Calculated properties

rhombohedral Ag2GaBO4 (R-3m)
functional: r2SCAN
magnetization M: 0.00 Bohr magnetons per atom

triclinic Ni3GeO5 (P-1)
functional: r²SCAN+U
magnetization M: 0.22 Bohr magnetons per atom

cubic FeNi intermetallic (Fd-3m)
functional: PBEsol
magnetization M: 1.60 Bohr magnetons per atom
observed: Fe0.5Ni0.5 (alloy, Fm-3m): saturation moment per atom 1.56 μB (single crystal, 300 K, disordered, volume magnetization)

LuYMgSnO6 (R3)
functional: r2SCAN
magnetization M: 0.00 Bohr magnetons per atom

hexagonal indium aluminum oxide InAlO3 (P6_3/mmc)
functional: r²SCAN+rVV10
magnetization M: 0.00 Bohr magnetons per atom

FeBSe3 (R-3)
functional: r²SCAN+rVV10
remark: the magnetic order is undecided
magnetization M: 0.00 Bohr magnetons per atom

orthorhombic CaNiAl2 intermetallic (Cmcm)
functional: r2SCAN
magnetization M: 0.00 Bohr magnetons per atom

orthorhombic calcium selenate (Imma)
functional: r2SCAN
magnetization M: 0.00 Bohr magnetons per atom

orthorhombic Ba2PF (Pbca)
functional: r2SCAN
magnetization M: 0.00 Bohr magnetons per atom

Mg4Si (Pmmm)
functional: r2SCAN
magnetization M: 0.00 Bohr magnetons per atom

orthorhombic Cs4CuAu3Ge4S16 (Cmmm)
functional: r2SCAN
magnetization M: 0.00 Bohr magnetons per atom

rhombohedral nickel chromium oxide NiCrO3 (R3c)
functional: r²SCAN+U
magnetization M: 0.80 Bohr magnetons per atom

monoclinic scandium hafnium nitride ScHf2N (C2/m)
functional: r2SCAN
magnetization M: 0.00 Bohr magnetons per atom

orthorhombic barium strontium silicide BaSr3Si2 (Pmn2_1)
functional: SCAN
magnetization M: 0.00 Bohr magnetons per atom

tetragonal rubidium sodium manganese phosphide RbNaMn2P2 (P4/nmm)
functional: r²SCAN+rVV10
magnetization M: 0.00 Bohr magnetons per atom

triclinic mercury beryllium oxide HgBeO2 (P1)
functional: r²SCAN+rVV10
magnetization M: 0.00 Bohr magnetons per atom

rhombohedral barium zinc molybdenum oxide Ba2ZnMoO6 (R-3m)
functional: r2SCAN
magnetization M: 0.00 Bohr magnetons per atom

triclinic calcium mercury oxide CaHg2O3 (P-1)
functional: r2SCAN
magnetization M: 0.00 Bohr magnetons per atom

rhombohedral NiSi(BO3)2 (R-3)
functional: r²SCAN+U
remark: the magnetic order is undecided
magnetization M: 0.20 Bohr magnetons per atom

monoclinic manganese titanium oxide Mn2TiO6 (P2_1)
functional: r2SCAN
magnetization M: 0.00 Bohr magnetons per atom

trigonal yttrium manganese aluminum silicide YMnAlSi2 (P-3m1)
functional: r2SCAN
magnetization M: 0.00 Bohr magnetons per atom

Mn4SiSe2 (I4/mmm)
functional: r2SCAN
magnetization M: 0.00 Bohr magnetons per atom

monoclinic niobium vanadium oxide NbV3O8 (C2)
functional: r²SCAN+U
magnetization M: 0.33 Bohr magnetons per atom

tetragonal tantalum copper boride Ta2CuB2 (P4/mbm)
functional: r2SCAN
magnetization M: 0.00 Bohr magnetons per atom